Calculated properties

LAK on r2SCAN geometries run on a-InGaZnO4 at a low density of 5.53 g/cm³, O atom (neighbours Ga at 1.81 Å (which has 4 O), Zn at 1.99 Å (4 O), In at 2.06 Å (4 O); 1.8 Å from the defect) at an O vacancy (charge +2; the missing O was bonded to 3 In and 1 Ga; nearest metals Ga at 2.1 Å, In at 2.4 Å, In at 2.4 Å, In at 2.6 Å and In at 3.1 Å) (remark: such values missed their lab check; a learned potential made the glass) finished: quadrupole coupling C_Q of ¹⁷O = 4.82 MHz, field-gradient asymmetry η = 0.54